First-principles data

Compound & System & Method & Rh–F separation for the bond that undergoes scission in the reaction [Å] & Mayer bond index of the Rh-F bond that the reaction cleaves & Al–C separation for the bond that undergoes scission in the reaction [Å] & Mayer bond index of the Al-C bond that the reaction cleaves & d(Rh–C) for the bond formed by the reaction [Å] & Mayer bond index of the Rh-C bond that the reaction creates \\
\hline
precursor complex in the gas-phase ligand metathesis of Rh(CH₃)F₅ with Al(CH₃)₃ giving Rh(CH₃)₂F₄ and Al(CH₃)₂F & on the quartet potential energy surface & ωB97X-D3(BJ) & 2.24 & 0.22 & 1.95 & 1.10 & 4.22 & 0.00 \\